Within r²SCAN, monoclinic PdCuSe4 (P2/m) is found to have a mean distance from Se to its 3 nearest neighbours of 2.461 Å.